Calculations on an MFM capacitor at V = 0 (film: Pca21 Hf₀.₅Zr₀.₅O₂ (001), both electrodes: Ti (0001)) (8 cation planes thick, ordered alloy, hcp Ti strained to fit the film, abrupt single-domain model, polarization counted from cubic fluorite, polarized from bottom to top, with one O moved from the film's outermost layer into the electrode at the bottom interface, one per 79 Å², neutral cell, planes counted from the interface that the polarization points away from) with r2SCAN+rVV10 (remark: not checked against measurements; the film became distorted at an interface) yield a Fermi-level-referenced band shift from the defect at cation plane 7 of 0.01 eV and a Fermi-level-referenced band shift from the defect at cation plane 8 of 0.01 eV.